First-principles data

hexagonal Nb2Ba4O9 [P63/m]
functional: r2SCAN meta-GGA
modulus of rigidity: 33 GPa
tensile modulus: 88 GPa

hexagonal WZnN2 [P63mc]
functional: r2SCANh
calculated VBM–CBM gap: 0.44 eV

Sc2Ge [Pnma]
functional: r2SCAN meta-GGA
density: 4.46 g/cc
energy above the convex hull of competing phases: 81 meV/atom
E_coh: 4.71 eV per atom
DOS(EF): 0.42 per eV per atom

La16Ni7VO24F16 [P-1]
functional: r2SCAN+U
calculated VBM–CBM gap: 1.00 eV

hexagonal NiScAs [P-62m]
functional: r2SCAN meta-GGA
V/N: 15.2 A^3/atom

tetragonal Zn4Se3F2 [I41/amd]
functional: r2SCAN+rVV10
net magnetic moment μ: 0.00 Bohr magnetons per atom

monoclinic Si6O11S2 [C2]
functional: the study of doping limits (r2SCAN, against HSE06's band edges)
p-type Fermi-level pinning energy above the valence-band maximum: -0.82 eV

Zn4Se3S [R3m], (11-23) surface
functional: r2SCAN meta-GGA
E_surf: 0.59 J m⁻²